crystal	symmetry	functional	calculated E_gap [eV]
TiMo2VSi4	Pmm2	AM05	0.00